Computed values

## MoWIr4Ga2 in P4/mmm, tetragonal
TM results
remark: doubtful: it includes the strain energy of another functional's geometry
ΔEf: -0.41 eV/atom